Computed values

DFT-HSE06 run on Li2GaAlSe4 (I-42m) finished: average electron effective mass = 0.22 m₀
DFT-r2SCAN run on LiHg2BSe4 (I-4) finished: average electron effective mass = 0.15 m₀
r2SCAN+SOC run on HgPb3Se3Te (R3m) finished: average electron effective mass = 0.20 m₀
DFT-r2SCAN run on BaCa2Zn3O3S3 (R3) finished: average electron effective mass = 0.27 m₀
AM05 run on ScSbO4 (I4_1/a) finished: average electron effective mass = 0.43 m₀
r2SCAN+rVV10 run on Ga6P3SbAs2 (Cm) finished: average electron effective mass = 0.13 m₀
DFT-r2SCAN run on Cd6Se3Te2S (P31m) finished: average electron effective mass = 0.10 m₀
DFT-PBEsol run on LaScSe3 (Pnma) (remark: doubtful) finished: average electron effective mass = 0.80 m₀
SG4 run on KGeAs (R3m) (remark: doubtful) finished: average electron effective mass = 0.08 m₀
DFT-r2SCAN run on Ag2ZnGeTe2Se2 (P1) finished: average electron effective mass = 0.08 m₀
DFT-PBEsol run on BaTiAs2O8 (P-3) (remark: doubtful) finished: average electron effective mass = 2.13 m₀
DFT-PBEsol run on Na2HOBr (P2_1/m) finished: average electron effective mass = 0.35 m₀
HLE17 run on CaWSe4 (I4_1/a) finished: average electron effective mass = 0.92 m₀
DFT-PBEsol run on ordered FrBa0.5Sr0.5F3 (Fm-3m) finished: average electron effective mass = 0.41 m₀
DFT-PBEsol run on Na2InScS4 (P-3m1) finished: average electron effective mass = 0.64 m₀
DFT-r2SCAN run on ordered Ba0.25Ca0.75S (Cmmm) (remark: doubtful) finished: average electron effective mass = 0.44 m₀
DFT-r2SCAN run on KLiCdS2 (I-4m2) finished: average electron effective mass = 0.27 m₀
MGGAC run on CsIrS2 (R-3m) finished: average electron effective mass = 0.45 m₀
DFT-PBEsol run on MnNi2O6 (P-31m) finished: average electron effective mass = 1.14 m₀
DFT-r2SCAN run on Sr3WO6 (C2/m) finished: average electron effective mass = 0.99 m₀
DFT-PBEsol run on Li3TaTe4 (P-43m) finished: average electron effective mass = 1.20 m₀
TASK run on PbHg2ZnS4 (Pmm2) finished: average electron effective mass = 0.28 m₀
DFT-r2SCAN run on Na2SnCl4F2 (C2/m) finished: average electron effective mass = 0.65 m₀
HLE16 run on Ca2TaNbO7 (Cm) (remark: doubtful) finished: average electron effective mass = 3.02 m₀